MgCdHgMnO4 (space group Cm, monoclinic) was studied in DFT (LDA) (remark: not the ground state), where its net magnetization equals 0.6 μB/atom. Within hybrid DFT (HSE06), BaIr (space group R-3m, rhombohedral) (at p = 4 GPa) (remark: doubtful) is found to have a net magnetization of 0.0 μB/atom. WTi2O6 (space group C2, monoclinic) was studied in DFT (PBEsol), where its net magnetization equals 0.1 μB/atom. Within TASK, FeCo4Pd (space group P3m1) (on the lattice of FeCo4Ni) is found to have a net magnetization of 1.7 μB/atom. Within DFT (PBEsol), Tb2Mn3CoSi4 (space group C222) is found to have a net magnetization of 1.7 μB/atom. Mn2FeZn (space group P4/mmm, tetragonal) was studied in LDA (VWN), where its net magnetization equals 1.5 μB/atom. Within DFT (LDA), Ti5Mn3Ge4 (space group C2/m, monoclinic) is found to have a net magnetization of 0.3 μB/atom. AgMnO2 (space group P2/c, monoclinic) (at the lattice parameters of NaMnO2) was studied in DFT (PBEsol), where its net magnetization equals 0.0 μB/atom. NbRu2Mn (space group Fm-3m, cubic) was studied in hybrid DFT (HSE06), where its net magnetization equals 1.1 μB/atom. Within hybrid DFT (HSE06), CoTeO (space group P4/nmm, tetragonal) is found to have a net magnetization of 1.0 μB/atom. Within DFT (PBEsol), rutile MoO2 (space group P4_2/mnm, tetragonal) is found to have a net magnetization of 0.6 μB/atom. MnIn (space group P6/mmm) was studied in hybrid DFT (HSE06), where its net magnetization equals 2.0 μB/atom. Within optB88-vdW, TiAg3 (space group P63/mmc) (+2% biaxial strain in the (0001) plane) is found to have a net magnetization of 0.3 μB/atom. Within DFT (r2SCAN), Co7Al (space group Fm-3m) is found to have a net magnetization of 1.5 μB/atom. Cd2MnS3 (space group P6_3mc, hexagonal) (ε_biax = +3% in the (11-20) plane) was studied in WC (remark: not the ground state), where its net magnetization equals 0.8 μB/atom. L12 Fe3Ga (space group Pm-3m, cubic) was studied in r²SCAN+SOC, where its net magnetization equals 1.8 μB/atom. Mn2FeSi (space group F-43m, cubic) was studied in OFR2 (remark: not the ground state; doubtful), where its net magnetization equals 0.5 μB/atom. Within OFR2, CdMn2TiO6 (space group R3) (on the lattice of CdMn2SnO6) is found to have a net magnetization of 0.8 μB/atom. Within DFT (r2SCAN), KErPo2 (space group P6_3/mmc, hexagonal) is found to have a net magnetization of 0.7 μB/atom. Within hybrid DFT (HSE06), YTiInGa (space group F-43m) (remark: not the ground state) is found to have a net magnetization of 0.5 μB/atom. Within DFT (r2SCAN), CdVAlO4 (space group Imma, orthorhombic) is found to have a net magnetization of 0.3 μB/atom. PrNiSi (space group P4/nmm) was studied in DFT (PBEsol), where its net magnetization equals 0.8 μB/atom. CuCl3 (space group C2/m, monoclinic) (-2.4% [001] uniaxial strain) was studied in rVV10, where its net magnetization equals 0.0 μB/atom. Experimentally, unstrained FeCo2Ga (Fm-3m) has a saturation moment per atom of 1.29 μB. Within HSE03, FeCo2Ga (space group Fm-3m) (+1.6% biaxial strain in the (001) plane) is found to have a net magnetization of 1.5 μB/atom.